VMn3Te8, neutral vanadium-on-Te antisite defect (next to 3 Mn) in a sheet, 36-atom cell, μi = μi(pure element) / MACE-MPA-0 (machine-learned potential) / E_form 2.05 eV
Pd5In2Ge (100) (Pbam), film 8.4 angstroms in thickness / r2SCAN+SOC / WF 4.50 eV
Zr2AuAg (P4/mmm), (110) surface, 4.3 Å film / HSE06 hybrid DFT (remark: doubtful: it includes the strain energy of another functional's geometry) / surface energy γ 1.44 J/m2
CsCo2P2 (I4/mmm) / OFR2 (remark: doubtful: it includes the strain energy of another functional's geometry) / formation enthalpy -0.64 eV per atom
Ba2SrAl2As4 (C2/m), (010) surface, 6.2 Å film / HSE06 hybrid DFT / surface energy γ 0.86 J/m2
Hf4TaSe10 (P-3m1) / optB88-vdW (remark: doubtful: it includes the strain energy of another functional's geometry) / formation enthalpy -1.25 eV per atom
CrP2 (100) (C2/m), film 17.6 angstroms in thickness / MS1 (remark: doubtful: it includes the strain energy of another functional's geometry) / surface energy γ 1.53 J/m2
MnFe3CoNi (P4mm) / DFT (PBEsol) (remark: doubtful) / a 2.449 Å / unit cell dimension c 10.51 Å / ρ 8.964 g/cm3 / mean nearest-neighbor separation 2.446 Å / separation of the closest pair of atoms 2.441 Å